C12H18BaN8O10 (C2); r2SCAN+rVV10; highest phonon frequency: 3499 cm-1; highest longitudinal phonon frequency at gamma: 3499 cm-1; mean phonon frequency: 1074 cm-1; Debye temperature of the mean phonon frequency: 2060 K; widest phonon gap: 951 cm-1; zero point energy: 199.7 meV/atom